When the reaction O-H* + Mo(PhEt)2 → O-Mo(PhEt)(PhEt·H)* (Mo(PhEt)2 = bis(ethylbenzene)molybdenum) at a full inhibitor layer of acetylacetone (enol) (bound by Hacac + OH* → C5H7O2* + H2O; 3.6 per nm²) on OH-terminated amorphous Al$_2$O$_3$ (7.2 OH nm⁻²) (cell footprint 1.11 nm²) is calculated with optB88-vdW//r2SCAN+rVV10 (remark: not checked against measurements; a higher saddle may lie on the way; one patch of a glass that a learned potential made; the slab has a lower form), the energy of the transition state with respect to the separated reactants is 3.60 eV and the inhibitor-induced shift in transition-state energy (inhibited minus uninhibited surface, each at its best site) is 3.57 eV. When the reaction Ru(cyclo[C(C(CH3)2)CHCHC(CH3)CHCH])(tmm)* → Ru(tmm)* + cyclo[C(C(CH3)2)CHCHC(CH3)CHCH]* on Ru(0001) (tmm: trimethylenemethane) is calculated with optB88-vdW//rev-vdW-DF2 (remark: this method puts whole depositions too far uphill), the reaction energy for separately adsorbed reactants and products is -0.39 eV. We ran ωB97M-V//r2SCAN+rVV10 on β-phase Si₃N₄(0001) with 6.0 NH₂ and 6.0 NH per square nanometre and Mo(CO)₆ adsorbed on it (coverage 0.67 per nm², intact) (remark: not checked against measurements) and found that its adsorption energy, defined as E(adsorbate/surface) − E(surface) − E(free adsorbate) is -0.44 eV. We ran harmonic transition-state theory on optB88-vdW//rev-vdW-DF2 on the reaction WH* → W* + H* on W(110) (remark: the same calculation in rev-vdW-DF2 missed its lab check on barriers) and found that its 200 °C forward rate constant, log10(k/s⁻¹) is 11.6, its 300 °C forward rate constant, log10(k/s⁻¹) is 11.8, its 400 °C forward rate constant, log10(k/s⁻¹) is 12.0 and its base-10 logarithm of the per-site reverse rate constant in s⁻¹ at 300 °C and unit coverages is 9.9. When the aminated m-HfO$_2$(001) surface with 3.8 bridging NH$_2$ and 3.8 bridging OH groups per nm², following uptake of 5.7 HCl molecules per nm² (simulation cell with a 1.05 nm² cross-section parallel to the surface) is calculated with r2SCAN+rVV10 (remark: a rebuilt layer, which a real surface needn't reach; from a provisional projection; the starting surface has a lower form), the ⟨ICOHP⟩ of H–N bonds, added H bound to 1 N is -8.65 eV and the average covalent bond order ICOBI between H and N for newly added H bonded to 1 N is 0.81. We ran transition-state theory on rev-vdW-DF2//r2SCAN+rVV10 on the reaction O-Hf(OMe)3* → O-HfH(OMe)2* + H2C=O (β-hydride elimination; following O-H* + Hf(OMe)4 → O-Hf(OMe)3* + MeOH; the grafted Hf is bonded to one O and one OH of the surface) on hydroxylated α-cristobalite SiO$_2$(101) with 4.9 single silanols per nm² (cell cross-section 1.63 nm² parallel to the surface) (remark: not checked against measurements; the products lie above the transition state; the saddle may be that of another motion) and found that its log10 of the rate constant in s⁻¹ at 100 °C is -17.7, its log10 of the rate constant in s⁻¹ at 200 °C is -11.3, its log10 of the rate constant in s⁻¹ at 300 °C is -7.1 and its log10 of the rate constant in s⁻¹ at 400 °C is -4.1. When the gas-phase reaction AlH2(MeCp) → AlH3 + cyclo[C(CH2)CHCHCHCH] is calculated with transition-state theory on ωB97M-V//PBE0-D3(BJ) with Lindemann falloff (remark: this method missed its lab check on main-group rates; the saddle lies below the separated products; a bond opens before this saddle, over an unknown barrier), the decadic logarithm of the maximum rate coefficient in s⁻¹ at 300 °C in 100 Pa of N$_2$ is -5.4. When vacancy-compensated Zn-doped Hf$_{0.5}$Zr$_{0.5}$O$_2$ (monoclinic, P21/c) with 3.12% Zn on cation sites and 1.56% vacancies on O sites (in-plane cell vectors of the polar phase's (001) plane scaled by +2% biaxial strain, own orientation of lowest energy, one special quasi-random Zr$_{16}$Hf$_{15}$ZnO$_{63}$ cell) is calculated with HSE06 on r2SCAN+rVV10 geometries (remark: not checked against measurements), the calculated E$_{gap}$ (counting any defect levels) is 5.4 eV. When the reaction CHF$_2$CF$_2$CHF$_2$(g) + e⁻ → CHF$_2$CFCHF$_2$(g) + F⁻(g) (parent molecule: 1,1,2,2,3,3-hexafluoropropane) is calculated with r2SCAN-D4//ωB97X-D3(BJ) (remark: not checked against measurements), the E$_{th}$ (thermochemical, 0 K) is 1.57 eV. We ran rev-vdW-DF2//r2SCAN+rVV10 on the reaction Si-H* + HfCp(NMe2)3 → Si-NMe2* + HfH(C5H5)(NMe2)2 (ligand's swap with surface hydrogen) on 2×1-reconstructed Si(100) with each dimer atom terminated by one H (cell cross-section 1.18 nm² parallel to the surface) (remark: not checked against measurements) and found that its adsorption energy before reaction (negative if bound) is -0.64 eV, its ΔE$_{rxn}$ from the separated reactants to the separated products is 0.33 eV, its E(adsorbed products) − E(separated reactants), before desorption is -0.24 eV and its energy of desorption of the gaseous product is 0.57 eV. When Re on C's site in 3C-SiC (space group F-43m) is calculated with r2SCAN with HSE06 band edges (remark: such peaks were too low in GaN), the peak photon energy emitted if electron capture by the +2 charge state is radiative is 1.08 eV. When Ni$_6$Si$_2$B (space group P$\bar{6}$2m) (r²SCAN geometry) is calculated with HSE06 + Boltzmann transport with a constant relaxation time (remark: the same calculation in r2SCAN missed its lab check on Hall coefficients for a constant mean free path; so anisotropic that a polycrystal's value can lie far from the mean), the initial slope dρ_H/dB of the ordinary Hall resistivity for B ∥ a at 295 K (negative if electron-like) is 1.71 ×10⁻¹⁰ m³/C, the ordinary Hall resistivity per unit field ρ$_H$/B at 295 K for weak B along c (negative for electron-like conduction) is -1.69 ×10⁻¹⁰ m³/C and the ordinary Hall effect (OHE) coefficient averaged over orientations at 295 K (weak field, negative for electrons) is 0.577 ×10⁻¹⁰ m³/C. We ran ωB97M-V//ωB97X-D3(BJ) on gaseous FeS2 (name: iron disulfide) (remark: the quintet is spin-contaminated, so the true gap may differ much; a ground state's spin is unsure; spin-contaminated) and found that its ΔE$_{elec}$ (quintet − triplet) is 0.16 eV. When the (111) surface of NiAl (space group Pm-3m) (outer planes as cut: Al/Ni/Al/Ni at depths of 0.0/0.8/1.7/2.5 Å) is calculated with rev-vdW-DF2 (remark: not checked against measurements), the surface formation energy (at mid-range chemical potentials) is 2.0 J m⁻², the surface formation energy (Al-poor limit) is 2.1 J m⁻² and the surface formation energy (Al-rich limit) is 1.9 J m⁻². We ran r2SCAN+rVV10 on a polar o-phase (Pca21) HfO$_2$ (001) film with 6 layers of metal ions and vacuum on both sides (polar axis c, 1×2 cell, with 2 × (OH⁻ added on the positive face and H⁺ added on the negative face), doped with 1 Al for Hf and 1 F for O per 52 Å² cell, dopants in the outermost cation layer at the polarization's positive face) (remark: not checked against measurements) and found that its distance between the closest pair of Al and F atoms is 1.86 Å and its average change in bond vectors far from the dopants is 0.00 Å. We ran r2SCAN+rVV10 on Ti-doped polar orthorhombic HfO$_2$ (Pca2₁) with Ti on 25% of cation sites (cell and ions relaxed to zero stress, single Hf$_{24}$Ti$_8$O$_{64}$ SQS cell) (remark: not checked against measurements) and found that its lattice parameter a is 5.194 Å, its b-axis length is 4.939 Å and its c-axis lattice parameter is 4.986 Å.